First-principles data

## diamond (carbon), molybdenum at an interstitial site (Mo(i))
HSE06 results
remark: a lower state may be missing; not converged with the cell's size; this method missed its lab check on levels
E_ZPL (electron capture, initial charge +1): 4.48 eV
lattice relaxation energy for electron capture by the +1 charge state: 0.42 eV
mean phonon energy of the q → q − 1 electron-capture transition with q = +1: 106 meV
lower limit of the Huang-Rhys parameter for electron capture at q = +1: 4.0
classical electron capture barrier ΔE_b (initial charge +1): 9.81 eV
E_em (radiative e⁻ capture, initial charge +1): 4.06 eV

## YAG (yttrium aluminium garnet), molybdenum incorporated on the aluminum sublattice (Mo(Al)), substitutional site 16a, coordination number 6 with O ligands, mean bond length at the site 1.92 Å
DD-RSH-CAM results
zero-phonon transition energy for hole capture by the q = 0 defect: 4.45 eV
d_FC (hole capture, initial charge state 0): 1.19 eV
average phonon energy ⟨ħω⟩ for hole trapping at a defect of charge 0: 82 meV
lower-bound Huang-Rhys factor for capture of a hole by the defect with charge 0: 14.5
classical barrier for nonradiative hole capture in charge state 0: 2.23 eV
luminescence peak if a centre of charge 0 captures a hole radiatively: 3.26 eV

## ScAl7N8 [Cm], interstitial O, an ordered alloy
r2SCAN with HSE06 band edges results
remark: a lower state may be missing
zero-phonon transition energy for hole capture by the q = -2 defect: 2.93 eV
d_FC (hole capture, initial charge state -2): 1.54 eV
free-to-bound emission linewidth at 300 K (hole capture in charge state -2): 0.71 eV

## m-hafnium(IV) oxide, gold at an interstitial site (Au(i))
r2SCAN with HSE06 band edges results
remark: a lower state may be missing; the carriers may be the host's own
zero-phonon transition energy for hole capture by the q = -1 defect: 3.48 eV
d_FC (hole capture, initial charge state -1): 1.02 eV
average phonon energy ⟨ħω⟩ for hole trapping at a defect of charge -1: 52 meV
lower-bound Huang-Rhys factor for capture of a hole by the defect with charge -1: 19.6
classical barrier for nonradiative hole capture in charge state -1: 1.48 eV
free-to-bound emission linewidth at 300 K (hole capture in charge state -1): 0.62 eV

## monoclinic ZrO2 [P21/c], Ru on Zr's site
r2SCAN with HSE06 band edges results
zero-phonon transition energy for hole capture by the q = -1 defect: 2.89 eV
d_FC (hole capture, initial charge state -1): 0.73 eV
average phonon energy ⟨ħω⟩ for hole trapping at a defect of charge -1: 70 meV
lower-bound Huang-Rhys factor for capture of a hole by the defect with charge -1: 10.3
classical barrier for nonradiative hole capture in charge state -1: 1.60 eV
free-to-bound emission linewidth at 300 K (hole capture in charge state -1): 0.57 eV

## β-carborundum, zinc incorporated on the carbon sublattice (Zn(C))
DD-RSH-CAM results
E_ZPL (electron capture, initial charge +2): 1.29 eV
lattice relaxation energy for electron capture by the +2 charge state: 0.46 eV
mean phonon energy of the q → q − 1 electron-capture transition with q = +2: 70 meV
lower limit of the Huang-Rhys parameter for electron capture at q = +2: 6.5
classical electron capture barrier ΔE_b (initial charge +2): 0.38 eV
E_em (radiative e⁻ capture, initial charge +2): 0.83 eV

## rhombohedral ZnInGaO4 (IGZO) [No. 160], platinum incorporated on the gallium sublattice (Pt(Ga))
DD-RSH-CAM results
E_ZPL (electron capture, initial charge +1): 2.56 eV
lattice relaxation energy for electron capture by the +1 charge state: 1.10 eV
mean phonon energy of the q → q − 1 electron-capture transition with q = +1: 76 meV
lower limit of the Huang-Rhys parameter for electron capture at q = +1: 14.5
classical electron capture barrier ΔE_b (initial charge +1): 0.48 eV
E_em (radiative e⁻ capture, initial charge +1): 1.46 eV

## zincblende cadmium monosulfide, arsenic incorporated on the cadmium sublattice (As(Cd))
r2SCAN with HSE06 band edges results
remark: a charge may not be stable
E_ZPL (electron capture, initial charge +2): 1.78 eV
lattice relaxation energy for electron capture by the +2 charge state: 0.46 eV
mean phonon energy of the q → q − 1 electron-capture transition with q = +2: 32 meV
lower limit of the Huang-Rhys parameter for electron capture at q = +2: 14.3
classical electron capture barrier ΔE_b (initial charge +2): 0.96 eV
emission FWHM at 300 K for electron capture in charge state +2: 0.38 eV

## B-Nb2O5 [C2/c], interstitial Zn
HSE06 results
remark: a lower state may be missing; this method missed its lab check on levels
zero-phonon transition energy for hole capture by the q = +1 defect: 3.81 eV
d_FC (hole capture, initial charge state +1): 0.74 eV
average phonon energy ⟨ħω⟩ for hole trapping at a defect of charge +1: 89 meV
lower-bound Huang-Rhys factor for capture of a hole by the defect with charge +1: 8.3
classical barrier for nonradiative hole capture in charge state +1: 3.21 eV
luminescence peak if a centre of charge +1 captures a hole radiatively: 3.08 eV

## FeSi-type ruthenium monosilicide, copper at an interstitial site (Cu(i))
HSE06 results
remark: an unsure finite-size correction; a lower state may be missing; this method missed its lab check on levels
zero-phonon transition energy for hole capture by the q = 0 defect: 0.45 eV
d_FC (hole capture, initial charge state 0): 0.08 eV
luminescence peak if a centre of charge 0 captures a hole radiatively: 0.37 eV
free-to-bound emission linewidth at 300 K (hole capture in charge state 0): 0.15 eV

## ferroelectric LiNbO3 [R3c], Cr on Li's site
r2SCAN with HSE06 band edges results
remark: this method missed its lab check on levels
E_ZPL (electron capture, initial charge +3): 3.15 eV
lattice relaxation energy for electron capture by the +3 charge state: 0.98 eV
mean phonon energy of the q → q − 1 electron-capture transition with q = +3: 76 meV
lower limit of the Huang-Rhys parameter for electron capture at q = +3: 13.0
classical electron capture barrier ΔE_b (initial charge +3): 1.19 eV
emission FWHM at 300 K for electron capture in charge state +3: 0.68 eV

## C-type yttrium sesquioxide, gold incorporated on the yttrium sublattice (Au(Y)), 24d site, 6-fold O coordination, mean distance 2.28 Å
r2SCAN with HSE06 band edges results
remark: may be too deep
zero-phonon transition energy for hole capture by the q = -1 defect: 2.96 eV
d_FC (hole capture, initial charge state -1): 1.64 eV
average phonon energy ⟨ħω⟩ for hole trapping at a defect of charge -1: 36 meV
classical barrier for nonradiative hole capture in charge state -1: 0.26 eV
free-to-bound emission linewidth at 300 K (hole capture in charge state -1): 0.74 eV

## wurtzite beryllium monoxide, cobalt incorporated on the beryllium sublattice (Co(Be))
r2SCAN with HSE06 band edges results
remark: this method missed its lab check on levels
zero-phonon transition energy for hole capture by the q = -1 defect: 6.44 eV
d_FC (hole capture, initial charge state -1): 1.11 eV
average phonon energy ⟨ħω⟩ for hole trapping at a defect of charge -1: 106 meV
lower-bound Huang-Rhys factor for capture of a hole by the defect with charge -1: 10.5
classical barrier for nonradiative hole capture in charge state -1: 6.38 eV
free-to-bound emission linewidth at 300 K (hole capture in charge state -1): 0.82 eV

## 1T-hafnium(IV) sulfide, germanium incorporated on the sulfur sublattice (Ge(S))
r2SCAN+rVV10 with HSE06 band edges results
zero-phonon transition energy for hole capture by the q = 0 defect: 0.99 eV

## tetragonal BaTiO3 [P4mm], Hf on Ba's site
DD-RSH-CAM results
remark: the perfect host is probably unstable at 0 K
zero-phonon transition energy for hole capture by the q = +1 defect: 3.63 eV
d_FC (hole capture, initial charge state +1): 1.30 eV
average phonon energy ⟨ħω⟩ for hole trapping at a defect of charge +1: 79 meV
lower-bound Huang-Rhys factor for capture of a hole by the defect with charge +1: 16.4
classical barrier for nonradiative hole capture in charge state +1: 1.04 eV
luminescence peak if a centre of charge +1 captures a hole radiatively: 2.33 eV

## monoclinic InAl7N8 [No. 8], titanium incorporated on the indium sublattice (Ti(In)), atomically ordered alloy
HSE06 results
remark: this method missed its lab check on levels
zero-phonon transition energy for hole capture by the q = 0 defect: 3.57 eV
d_FC (hole capture, initial charge state 0): 0.85 eV
average phonon energy ⟨ħω⟩ for hole trapping at a defect of charge 0: 89 meV
lower-bound Huang-Rhys factor for capture of a hole by the defect with charge 0: 9.5
classical barrier for nonradiative hole capture in charge state 0: 2.19 eV
luminescence peak if a centre of charge 0 captures a hole radiatively: 2.72 eV

## orthorhombic GeAsSe [No. 52], nitrogen incorporated on the selenium sublattice (N(Se))
r2SCAN+rVV10 with HSE06 band edges results
remark: this method missed its lab check on levels
E_ZPL (electron capture, initial charge 0): 1.50 eV
lattice relaxation energy for electron capture by the 0 charge state: 0.28 eV
mean phonon energy of the q → q − 1 electron-capture transition with q = 0: 30 meV
lower limit of the Huang-Rhys parameter for electron capture at q = 0: 9.4
classical electron capture barrier ΔE_b (initial charge 0): 1.30 eV
emission FWHM at 300 K for electron capture in charge state 0: 0.30 eV

## cubic zinc telluride, chromium incorporated on the zinc sublattice (Cr(Zn))
r2SCAN+rVV10 with HSE06 band edges results
remark: this method missed its lab check on levels
zero-phonon transition energy for hole capture by the q = -1 defect: 1.26 eV
d_FC (hole capture, initial charge state -1): 0.12 eV
free-to-bound emission linewidth at 300 K (hole capture in charge state -1): 0.18 eV

## cubic BN (boron nitride) [No. 216], phosphorus incorporated on the boron sublattice (P(B))
HSE06 results
remark: a charge may not be stable
zero-phonon transition energy for hole capture by the q = +1 defect: 4.28 eV
d_FC (hole capture, initial charge state +1): 1.49 eV
average phonon energy ⟨ħω⟩ for hole trapping at a defect of charge +1: 103 meV
lower-bound Huang-Rhys factor for capture of a hole by the defect with charge +1: 14.5
classical barrier for nonradiative hole capture in charge state +1: 1.30 eV
luminescence peak if a centre of charge +1 captures a hole radiatively: 2.79 eV

## 2H-moly disulfide, cobalt incorporated on the molybdenum sublattice (Co(Mo))
DD-RSH-CAM results
remark: this method missed its lab check on levels
zero-phonon transition energy for hole capture by the q = -2 defect: 0.90 eV
d_FC (hole capture, initial charge state -2): 0.03 eV
luminescence peak if a centre of charge -2 captures a hole radiatively: 0.87 eV
free-to-bound emission linewidth at 300 K (hole capture in charge state -2): 0.10 eV

## zincblende aluminium arsenide, nitrogen at an interstitial site (N(i))
r2SCAN with HSE06 band edges results
remark: a lower state may be missing
zero-phonon transition energy for hole capture by the q = -1 defect: 1.23 eV
d_FC (hole capture, initial charge state -1): 0.46 eV
average phonon energy ⟨ħω⟩ for hole trapping at a defect of charge -1: 36 meV
lower-bound Huang-Rhys factor for capture of a hole by the defect with charge -1: 12.8
classical barrier for nonradiative hole capture in charge state -1: 0.32 eV
free-to-bound emission linewidth at 300 K (hole capture in charge state -1): 0.39 eV

## zincblende aluminum monophosphide, molybdenum at an interstitial site (Mo(i))
HSE06 results
remark: a lower state may be missing; this method missed its lab check on levels
zero-phonon transition energy for hole capture by the q = 0 defect: 1.23 eV
d_FC (hole capture, initial charge state 0): 0.19 eV
average phonon energy ⟨ħω⟩ for hole trapping at a defect of charge 0: 46 meV
lower-bound Huang-Rhys factor for capture of a hole by the defect with charge 0: 4.2
classical barrier for nonradiative hole capture in charge state 0: 1.39 eV
luminescence peak if a centre of charge 0 captures a hole radiatively: 1.04 eV

## rutile MgF2 [P42/mnm], N on F's site
r2SCAN with HSE06 band edges results
zero-phonon transition energy for hole capture by the q = -1 defect: 6.19 eV
d_FC (hole capture, initial charge state -1): 1.67 eV
average phonon energy ⟨ħω⟩ for hole trapping at a defect of charge -1: 61 meV
lower-bound Huang-Rhys factor for capture of a hole by the defect with charge -1: 27.4
classical barrier for nonradiative hole capture in charge state -1: 3.06 eV
free-to-bound emission linewidth at 300 K (hole capture in charge state -1): 0.83 eV

## orthorhombic HfZrO4 (hafnium zirconate) [No. 65], magnesium incorporated on the zirconium sublattice (Mg(Zr))
r2SCAN with HSE06 band edges + a polaron self-interaction correction results
E_ZPL (electron capture, initial charge -1): 4.38 eV
lattice relaxation energy for electron capture by the -1 charge state: 1.42 eV
mean phonon energy of the q → q − 1 electron-capture transition with q = -1: 50 meV
lower limit of the Huang-Rhys parameter for electron capture at q = -1: 28.3
classical electron capture barrier ΔE_b (initial charge -1): 1.54 eV
emission FWHM at 300 K for electron capture in charge state -1: 0.73 eV

## zincblende gallium monophosphide [No. 216], ruthenium incorporated on the gallium sublattice (Ru(Ga))
r2SCAN with HSE06 band edges results
zero-phonon transition energy for hole capture by the q = -1 defect: 1.40 eV
d_FC (hole capture, initial charge state -1): 0.23 eV
average phonon energy ⟨ħω⟩ for hole trapping at a defect of charge -1: 29 meV
lower-bound Huang-Rhys factor for capture of a hole by the defect with charge -1: 8.1
classical barrier for nonradiative hole capture in charge state -1: 1.47 eV
free-to-bound emission linewidth at 300 K (hole capture in charge state -1): 0.27 eV

## tetragonal GeSi3 [No. 115], nickel incorporated on the germanium sublattice (Ni(Ge)), atomically ordered alloy
r2SCAN with HSE06 band edges results
remark: this method missed its lab check on levels
zero-phonon transition energy for hole capture by the q = -1 defect: 0.68 eV
d_FC (hole capture, initial charge state -1): 0.12 eV
average phonon energy ⟨ħω⟩ for hole trapping at a defect of charge -1: 31 meV
lower-bound Huang-Rhys factor for capture of a hole by the defect with charge -1: 4.0
classical barrier for nonradiative hole capture in charge state -1: 0.62 eV
free-to-bound emission linewidth at 300 K (hole capture in charge state -1): 0.20 eV

## monoclinic YAl3N4 [No. 8], cobalt incorporated on the aluminum sublattice (Co(Al)), chemically ordered alloy, 2a site, 4 N neighbors, mean bond length 1.96 Å
DD-RSH-CAM results
remark: this method missed its lab check on levels
E_ZPL (electron capture, initial charge 0): 2.80 eV
lattice relaxation energy for electron capture by the 0 charge state: 0.83 eV
mean phonon energy of the q → q − 1 electron-capture transition with q = 0: 76 meV
lower limit of the Huang-Rhys parameter for electron capture at q = 0: 10.9
classical electron capture barrier ΔE_b (initial charge 0): 1.17 eV
E_em (radiative e⁻ capture, initial charge 0): 1.97 eV

## sapphire (aluminum(III) oxide), lithium incorporated on the aluminum sublattice (Li(Al))
r2SCAN with HSE06 band edges + a polaron self-interaction correction results
E_ZPL (electron capture, initial charge -1): 5.68 eV
lattice relaxation energy for electron capture by the -1 charge state: 1.41 eV
mean phonon energy of the q → q − 1 electron-capture transition with q = -1: 78 meV
lower limit of the Huang-Rhys parameter for electron capture at q = -1: 18.0
classical electron capture barrier ΔE_b (initial charge -1): 3.24 eV
emission FWHM at 300 K for electron capture in charge state -1: 0.82 eV

## hexagonal cadmium(II) selenide, phosphorus incorporated on the cadmium sublattice (P(Cd))
r2SCAN+rVV10 with HSE06 band edges results
remark: a charge may not be stable
E_ZPL (electron capture, initial charge +2): 1.34 eV
lattice relaxation energy for electron capture by the +2 charge state: 0.44 eV
emission FWHM at 300 K for electron capture in charge state +2: 0.36 eV

## wurtzite zinc monoxide [No. 186], copper at an interstitial site (Cu(i))
DD-RSH-CAM results
remark: a lower state may be missing; this method missed its lab check on levels
zero-phonon transition energy for hole capture by the q = +1 defect: 2.58 eV
d_FC (hole capture, initial charge state +1): 1.37 eV
luminescence peak if a centre of charge +1 captures a hole radiatively: 1.21 eV
free-to-bound emission linewidth at 300 K (hole capture in charge state +1): 0.68 eV

## α-gallium mononitride, cadmium incorporated on the gallium sublattice (Cd(Ga))
HSE06 results
remark: may be too deep; not checked against measurements
E_ZPL (electron capture, initial charge 0): 2.71 eV
lattice relaxation energy for electron capture by the 0 charge state: 0.37 eV
mean phonon energy of the q → q − 1 electron-capture transition with q = 0: 61 meV
lower limit of the Huang-Rhys parameter for electron capture at q = 0: 6.0
classical electron capture barrier ΔE_b (initial charge 0): 3.74 eV
E_em (radiative e⁻ capture, initial charge 0): 2.34 eV

## 2H-molybdenum(IV) selenide, yttrium incorporated on the molybdenum sublattice (Y(Mo))
HSE06 results
remark: the carriers may be the host's own; not checked against measurements
E_ZPL (electron capture, initial charge 0): 1.12 eV
lattice relaxation energy for electron capture by the 0 charge state: 0.03 eV
E_em (radiative e⁻ capture, initial charge 0): 1.09 eV
emission FWHM at 300 K for electron capture in charge state 0: 0.09 eV